- reaction MoO2Br2* + Al* → MoO2Br* + AlBr* on Mo(110) precovered with 14.3 Al per nm², 1.12 nm² cell: rev-vdW-DF2 Mo-Br distance in the transition state (breaking bond) 3.17 Å, Br-Al distance in the transition state (forming bond) 2.48 Å, magnitude of the transition state's imaginary frequency (rigid slab) 50 cm-1, zero-point correction to the forward barrier -0.01 eV